First-principles data

Within r²SCAN, cubic Lu2O3 (space group #206) is found to have a density ρ of 9.51 g/cm³, an E_hull (compound itself excluded from the hull) of -601 meV per atom and a crystal binding energy relative to isolated atoms of 7.30 eV/atom. When it is measured, the density is 9.43 g/cm³.
cubic Tb5Mg24 (space group #217) was studied in r²SCAN, where its density ρ equals 3.23 g/cm³, its E_hull (compound itself excluded from the hull) equals 12 meV per atom and its density of states at the Fermi level equals 0.60 per eV per atom.
orthorhombic KNaPtTe2 (space group #36) was studied in r2SCAN+rVV10, where its density ρ equals 5.50 g/cm³, its E_hull (compound itself excluded from the hull) equals 68 meV per atom and its crystal binding energy relative to isolated atoms equals 3.44 eV/atom.
Within r²SCAN, monoclinic LaYO2(O2) (space group #8) is found to have a density ρ of 5.71 g/cm³, an E_hull (compound itself excluded from the hull) of 28 meV per atom and a crystal binding energy relative to isolated atoms of 6.39 eV/atom.